Crystal; Symmetry; System; Method; Remark; Result
gas-phase ion-pair formation e⁻ + SiCl2(NCMe) → SiCl(NCMe)⁺ + Cl⁻ + e⁻; -; NCMe: acetonitrile; CCSD(T)//ωB97X-D3(BJ); not checked against measurements; thermodynamic energy threshold E_thr at 0 K 6.63 eV
oxygen-deficient Gd-doped rutile TiO2 (2 Ti-site Gd and 1 O vacancy in 8 f.u.); -; lowest arrangement found, stress-free, space group C2; DD-PBE0 on r2SCAN+rVV10 geometries; "not checked against measurements; 4f levels left out"; calculated bandgap energy 4.27 eV
wurtzite GaN with 16.7% La on the cation sublattice; -; stress-free, one quasi-random Ga40La8N48 cell; r2SCAN; the same calculation in r2SCAN+rVV10 missed its lab check; "in-plane optical dielectric constant (perpendicular to c) 6.19; ε∞ (E ∥ c) 6.27"
gas-phase dissociation SnCl4(thf)⁺ (in loosely held pieces) → SnCl3(thf)⁺ + Cl; -; thf: tetrahydrofuran; ωB97M-V//ωB97X-D3(BJ); not checked against measurements; dissociation energy at 0 K 0.74 eV
beta-N4Si3; P63/m, #176; Si vacancy complexed with the O interstitial, charge +3, spin 1/2, about C1 symmetry, nucleus: O with 2 N at 1.37 to 1.41 Å, part of the defect, 1.37 Å from the atom with the most spin; PBEsol on HSE06 geometries; -; "Fermi contact hyperfine coupling a_iso of ¹⁷O -1.44 MHz; electron–nuclear dipolar coupling constant T for ¹⁷O (A∥ = A_iso + 2T) -12.4 MHz; eQV_zz/h at the ¹⁷O nucleus 16.5 MHz; site spin magnetisation (Voronoi-cell integration) 0.062 electrons"
gaseous SnMe(NMe2)2; -; name: bis(dimethylamido)(methyl)tin; ωB97M-V//ωB97X-D3(BJ); "not checked against measurements; spin-contaminated"; first vertical ionization energy 6.77 eV
chlorine abstraction by the Si-terminated NiSi2(111) surface (SiClN(C(CH3)(NCH(CH3)2))(CH(CH3)2)* → SiN(C(CH3)(NCH(CH3)2))(CH(CH3)2)* + Cl*); -; -; optB88-vdW//rev-vdW-DF2; not checked against measurements; ΔE_rxn (species adsorbed separately) -0.19 eV
unimolecular decomposition SbCl2Br⁻ → Cl + SbClBr⁻ in vacuum; -; -; ωB97M-V//ωB97X-D3(BJ); "not checked against measurements; a ground state's spin is unsure"; dissociation energy at 0 K 3.36 eV